Calculated properties

Task: estimate the HSE06 result for Cd at the Zn position in cubic AgInZn4 (space group F-43m, #216) (site fraction 1/16) (remark: doubtful).
Answer: electronic DOS in a window of about ±0.4 eV centered on the Fermi energy 0.229 states/eV per atom

Q: What does PBEsol give for Ga at the Al position (next to 12 Al) in tetragonal Al4Cu (space group I4/mmm, #139) (site fraction 1/20)?
A: The electronic DOS in a window of about ±0.4 eV centered on the Fermi energy is 0.318 states/eV per atom.

Task: estimate the PBEsol result for Pd at the Ni position in monoclinic Ni4YZn8 (space group C2/m, #12) (site fraction 1/8).
Answer: electronic DOS in a window of about ±0.4 eV centered on the Fermi energy 0.509 states/eV per atom

Task: estimate the PBEsol result for Ba4Al4P4ON (space group Cmmm).
Answer: electronic DOS in a window of about ±0.4 eV centered on the Fermi energy 0.393 states/eV per atom and excess enthalpy over a mechanical mixture of I4/mmm Ba2Al2P2O and I4/mmm Ba2Al2P2N -7.882 meV atom⁻¹

Task: estimate the HSE06 result for Al at the Co position (6-fold site) in cubic Co7Ge6Zr4 (space group Im-3m, #229) (site fraction 1/14).
Answer: electronic DOS in a window of about ±0.4 eV centered on the Fermi energy 0.525 states/eV per atom

Q: What does r2SCAN give for Hf at the La position in orthorhombic LaP2Rh2 (space group Cmme, #67) (site fraction 1/6)?
A: The electronic DOS in a window of about ±0.4 eV centered on the Fermi energy is 0.478 states/eV per atom.

Task: estimate the r2SCAN result for Zn at the Co position in CsCl-type cobalt monosilicide (space group Pm-3m, #221) (dopant: Zn, 12.5%).
Answer: electronic DOS in a window of about ±0.4 eV centered on the Fermi energy 0.506 states/eV per atom, spin polarisation of the electronic states near the Fermi level -55.31 %, net μ_spin per cell 4.199 μB and largest local spin magnetic moment μ_spin 0.798 μB

Task: estimate the HSE06 result for trigonal Al4CN3V8 (space group P-3m1, #164).
Answer: electronic DOS in a window of about ±0.4 eV centered on the Fermi energy 0.442 states/eV per atom, VRH shear modulus G 136.6 GPa, Hill Young's modulus E_H 333.3 GPa, single-crystal elastic constant C11 354.0 GPa, single-crystal elastic constant C12 64.57 GPa and single-crystal elastic constant C13 152.6 GPa

Q: What does HSE06 give for orthorhombic Al2As3In2N (space group Amm2, #38)?
A: The electronic DOS in a window of about ±0.4 eV centered on the Fermi energy is 0.105 states/eV per atom.

Task: estimate the HISS result for Sn at the Al position (site 1 of 3) in hexagonal Al5W (space group P6_322, #182) (site fraction 1/30).
Answer: electronic DOS in a window of about ±0.4 eV centered on the Fermi energy 0.170 states/eV per atom

Q: What does HISS give for Ag at the Pd position in cubic BaPdSr3 (space group Pm-3m, #221) (dopant: Ag, 25%)?
A: The electronic DOS in a window of about ±0.4 eV centered on the Fermi energy is 0.732 states/eV per atom.

Task: estimate the MS2 result for δ′-dititanium nitride.
Answer: electronic DOS in a window of about ±0.4 eV centered on the Fermi energy 0.469 states/eV per atom

Task: estimate the HISS result for P substituting for B in Co2B (space group I4/mcm) (25% P).
Answer: electronic DOS in a window of about ±0.4 eV centered on the Fermi energy 0.203 states/eV per atom, spin polarisation of the electronic states near the Fermi level 14.84 %, net μ_spin per cell 11.97 μB and largest local spin magnetic moment μ_spin 1.651 μB

Q: What does HSE06 give for a neutral vacancy on the Ta sublattice (16-fold site) in rhombohedral Ru7Ta6 (space group R-3m, #166) (52-atom host supercell)?
A: The electronic DOS in a window of about ±0.4 eV centered on the Fermi energy is 0.872 states/eV per atom.

Q: What does GAM give for triclinic IrRu2Ti4 (space group P-1, #2)?
A: The electronic DOS in a window of about ±0.4 eV centered on the Fermi energy is 0.648 states/eV per atom.

Task: estimate the vdW-DF2 result for cubic Laves phase Cr2Nb.
Answer: electronic DOS in a window of about ±0.4 eV centered on the Fermi energy 1.233 states/eV per atom

Task: estimate the PBEsol result for Bi substituting for Zn in ZnInGeAs3 (space group Cm) (1 in 6).
Answer: electronic DOS in a window of about ±0.4 eV centered on the Fermi energy 0.144 states/eV per atom

Q: What does optB86b-vdW give for a neutral vacancy on the Ni sublattice (site 1 of 3) in hexagonal MoNi7 (space group P-6m2, #187) (24-atom host supercell)?
A: The electronic DOS in a window of about ±0.4 eV centered on the Fermi energy is 1.389 states/eV per atom.

Task: estimate the TM result for Be at the Pt position in L12 Pt3Ti (space group Pm-3m, #221) (site fraction 1/24).
Answer: electronic DOS in a window of about ±0.4 eV centered on the Fermi energy 0.874 states/eV per atom

Q: What does LDA give for La substituting for Sr in SrMg11Pt (space group C2/m) (1 in 4)?
A: The electronic DOS in a window of about ±0.4 eV centered on the Fermi energy is 0.505 states/eV per atom.

Task: estimate the GFN1-xTB (tight binding) result for monoclinic AlS9Ti8 (space group Cc, #9) (intermediate pair).
Answer: electronic DOS in a window of about ±0.4 eV centered on the Fermi energy 2.382 states/eV per atom

Task: estimate the r2SCAN+SOC result for triclinic C4MoTa4V (space group P-1, #2).
Answer: electronic DOS in a window of about ±0.4 eV centered on the Fermi energy 0.556 states/eV per atom

Task: estimate the PBEsol result for a neutral B-on-Fe antisite (14-fold site) in Fe12B5Si (space group Immm) (36-atom cell).
Answer: electronic DOS in a window of about ±0.4 eV centered on the Fermi energy 1.014 states/eV per atom, spin polarisation of the electronic states near the Fermi level -1.71 %, net μ_spin per cell 5.9 μB and largest local spin magnetic moment μ_spin 0.924 μB

Task: estimate the PBEsol result for Pd2Ag5 (space group C2/m).
Answer: electronic DOS in a window of about ±0.4 eV centered on the Fermi energy 0.289 states/eV per atom